DFT results

## Mo (space group Im-3m), (111) surface, 6.4 Å film
PET-OMat-S (machine-learned potential) results
γ_surf: 3.04 J/m2
lab value: Mo (bcc, Im-3m): mean surface energy = 2.2 J/m²

## HfGeO4 (space group P2/c), (001) surface, 9.9 Å film
WC results
remark: doubtful: it includes the strain energy of another functional's geometry
γ_surf: 1.26 J/m2

## InAl2BSb4 (11-20) surface (space group R3m), 8.4 Å slab
PBE results
remark: doubtful: it includes the strain energy of another functional's geometry
γ_surf: 0.28 J/m2

## NbSiAs (100) surface (space group P4/nmm), 6.9 Å slab
PBEsol results
γ_surf: 2.12 J/m2

## Ta-Ti-Ru compound TaTiRu2 (space group Pmma), (100) surface, 4.4 Å slab
MACE-MPA-0 (machine-learned potential) results
γ_surf: 2.00 J/m2

## Sr2FeH6 (strontium iron hydride) (space group Fm-3m), (111) surface, 12.9 Å slab
TPSS results
remark: doubtful: it includes the strain energy of another functional's geometry
γ_surf: 0.49 J/m2

## In2NP (100) surface (space group Pmn2_1), 7.6 Å slab
PBEsol results
γ_surf: 0.78 J/m2

## ordered Cd0.5Zn0.5Te (11-20) surface (space group P3m1), 6.7 Å slab
PBE results
γ_surf: 0.18 J/m2